DFT results

With PBEsol, we obtain for neutral palladium on the scandium site (PdSc) (8-fold site) in rhombohedral Sc4Pd2CuGa (R-3m) (supercell size: 32 atoms) a DOS near EF (about ±0.4 eV) of 0.691 states/eV per atom.